Simulation summary

hexagonal HfPdZn (P6̄2m) by r2SCAN meta-GGA → states at the Fermi level 0.54 per eV per atom
hexagonal copper monosulfide (P6₃mc) by r2SCAN meta-GGA → interband ε2 (0.5 eV) 25, interband ε2 (0.75 eV) 18, interband ε2 (1 eV) 18, interband ε2 (1.25 eV) 11, interband ε2 (1.5 eV) 4.1, interband ε2 (2 eV) 0.74
Mn2CuGa4 (I4/mmm) by r2SCAN meta-GGA → calculated band gap 0.00 eV
monoclinic indium telluride chloride (P2₁/c) by r2SCAN+rVV10 → hole mass (at 2° from the normal to the ab plane) 0.53 m_e, hole mass (along b) 1.7 m_e, hole mass (at 2° from a) 12 m_e